## Ca5Au2Ge2 (space group Cmce)
r2SCAN results
absorptive part of the interband relative permittivity at 3 eV: 8.6
absorptive part of the interband relative permittivity at 5 eV: 5.8

## B2 ZrCo (space group Pm-3m)
r2SCAN results
absorptive part of the interband relative permittivity at 0.5 eV: 16
absorptive part of the interband relative permittivity at 0.75 eV: 18
absorptive part of the interband relative permittivity at 1 eV: 16
absorptive part of the interband relative permittivity at 1.25 eV: 14
absorptive part of the interband relative permittivity at 1.5 eV: 14
absorptive part of the interband relative permittivity at 2 eV: 16

## tetragonal Zr4CuZn (space group I422, #97)
r2SCAN results
absorptive part of the interband relative permittivity at 0.5 eV: 109
absorptive part of the interband relative permittivity at 0.75 eV: 54
absorptive part of the interband relative permittivity at 1 eV: 47
absorptive part of the interband relative permittivity at 1.25 eV: 49
absorptive part of the interband relative permittivity at 1.5 eV: 37
absorptive part of the interband relative permittivity at 2 eV: 19

## tetragonal YPtAu2 (space group I-4m2, #119)
r2SCAN results
absorptive part of the interband relative permittivity at 0.5 eV: 9.9
absorptive part of the interband relative permittivity at 0.75 eV: 16
absorptive part of the interband relative permittivity at 1 eV: 15
absorptive part of the interband relative permittivity at 1.25 eV: 20
absorptive part of the interband relative permittivity at 1.5 eV: 23
absorptive part of the interband relative permittivity at 2 eV: 24